PET-OMat-S+D3(BJ) (machine-learned potential) run on C18H12N2O2 (No. 5), P = 4 GPa finished: minimum optical phonon frequency ω_min at the Γ point (imaginary modes negative) = 89.89 cm^-1